| formula | symmetry | method | reflectance (450 nm) [%] | reflectance (550 nm) [%] | reflectance (633 nm) [%] | reflectance (650 nm) [%] |
|---|---|---|---|---|---|---|
| Li3HoSb2 | P-3m1 | r²SCAN | 38 | 42 | 44 | 45 |
| ErCu2Ge2 | No. 139 | r²SCAN | 48 | 48 | 52 | 53 |